DFT results

| Formula | Space group | System | Theory | Result |
|---|---|---|---|---|
| Pb₀.₅La₀.₅S | Fm-3m | statistically disordered mixed crystal | r2SCAN+rVV10 | mean first-shell distance R for Pb–S pairs 3.08 Å; mean first-shell distance R for La–S pairs 2.96 Å |
| W₀.₂₅V₀.₇₅ | Im-3m | statistically disordered mixed crystal | r2SCAN | mean separation between nearest-neighbor tungsten atoms 2.67 Å; mean first-shell distance R for W–V pairs 2.63 Å; mean separation between nearest-neighbor vanadium atoms 2.61 Å |
| Nb₀.₇₅Tb₀.₂₅B₂ | P6/mmm | statistically disordered mixed crystal | r2SCAN | mean first-shell distance R for Nb–B pairs 2.50 Å; mean first-shell distance R for Tb–B pairs 2.54 Å |
| BaMo0.25Sn0.75O3 | Pm-3m | random alloy | r2SCAN+U | mean first-shell distance R for Mo–O pairs 2.05 Å; mean first-shell distance R for Sn–O pairs 2.06 Å |
| MgMo₀.₇₅Cr₀.₂₅O₄ | C2/m | statistically disordered mixed crystal | r2SCAN | mean first-shell distance R for Mo–O pairs 1.77 Å; mean first-shell distance R for Cr–O pairs 1.65 Å |
| La₃Ir₀.₅Nb₀.₅O₇ | Cmcm | statistically disordered mixed crystal | r2SCAN | mean first-shell distance R for Ir–O pairs 1.98 Å; mean first-shell distance R for Nb–O pairs 2.00 Å |
| CaSrN | R-3m | random alloy | r2SCAN+rVV10 | mean first-shell distance R for Ca–N pairs 2.43 Å; mean first-shell distance R for Sr–N pairs 2.58 Å |
| LuNb₀.₃₅Ta₀.₆₅O₄ | C2/c | statistically disordered mixed crystal | r2SCAN | mean first-shell distance R for Nb–O pairs 1.89 Å; mean first-shell distance R for Ta–O pairs 1.90 Å |